Calculated properties

Compound, Symmetry, System, Theory, Result
tetragonal Nb3CuPb(001) slab, No. 129, -, r2SCAN, work function Φ 4.18 eV
"hBN containing C_B defects at (0,0) and (1,2) and C_N defects at (1,1) and (1,2)", -, -, ΔSCF with r2SCAN (spin-purified singlet), zero-phonon energy E_ZPL 1.744 eV
"SiC: 4H-SiC with 2 Al and 1 C added, and 3 Si removed, in charge state −2, structure d86706", -, -, PBEsol, energy relative to the initial configuration -0.12 eV
MgPdBi, F-43m, (110) surface, r2SCAN+rVV10, E_surf 0.98 J/m²
ScGa2AlO6, Pna21, -, r2SCAN, V/N 10.4 Å³/atom
monoclinic ordered K1.5Na0.5MoO4, No. 15, -, r2SCAN, theoretical density 3.22 g/cm3; decomposition energy (negative if stable) 1 meV per atom; energy of cohesion 4.96 eV/atom
tetragonal Sr2ZnBeF8, No. 82, -, TASK, theoretical TASK band gap indirectness (E_dir − Eg) 0.00 eV
NaAgBr2, R-3m, -, r2SCAN+rVV10, theoretical density 4.90 g/cm3; decomposition energy (negative if stable) 15 meV per atom; energy of cohesion 2.92 eV/atom
Hf3Nb2Ga3, P63/mcm, (11-21) surface, r2SCAN, work function Φ 4.20 eV
tetragonal LaPt3B(110) slab, No. 99, -, r2SCAN+rVV10, E_surf 1.79 J/m²
rhombohedral BaCu4Se3, No. 166, -, r2SCAN, V/N 20.1 Å³/atom
"Rh3Cu/Ir(111) at −0.3% strain, 180 °C", -, -, PBE, d-band center -1.86 eV; lowest second-layer exchange energy -0.05 eV; C–O stretching wavenumber of CO adsorbed at a top site 2023 cm^-1; desorption T 584 K; degree of surface coverage by CO 0.75 ML
cubic ErZrRu2, No. 225, -, r2SCAN, V/N 17.9 Å³/atom
ScHf5As6Se12, P31m, (0001) surface, r2SCAN, E_surf 0.06 J/m²
rhombohedral NaTaN2(10-14) slab, No. 166, -, r2SCAN, ionization potential 4.22 eV
tetragonal KTeF5, No. 129, -, r2SCAN+rVV10, electron self-trapping energy 1.61 eV; self-trapped electron level depth 4.11 eV